Calculated properties

bixbyite indium oxide [Ia3̄, no. 206], (V_In + Mg_In) complex, charge -1, spin 1/2, on the In site with 6 O at a mean 2.18 Å and the In site with 6 O at a mean 2.19 Å, about C1 symmetry, nucleus: In with 6 O at 2.09 to 2.49 Å, 3.33 Å from the atom with the most spin
functional: PBEsol on HSE06 geometries
remark: the isotropic part lacks core polarization
Fermi contact hyperfine parameter a of ¹¹⁵In: -34.3 MHz
¹¹⁵In dipolar hyperfine coupling T (A∥ = A_iso + 2T): 1.18 MHz

IGZO (InGaZnO₄) [P2/m, no. 10], (V_Zn + Al_Zn) complex, Ga and Zn ordered in rows, charge 0, spin 1/2, about C1 symmetry, nucleus: In with 6 O at 2.10 to 2.28 Å, 4.62 Å from the atom with the most spin
functional: DD-PBE0 on HSE06 geometries
remark: this charge is never the stable one; the isotropic part lacks core polarization
Fermi contact hyperfine parameter a of ¹¹⁵In: -14.5 MHz
¹¹⁵In dipolar hyperfine coupling T (A∥ = A_iso + 2T): 0.42 MHz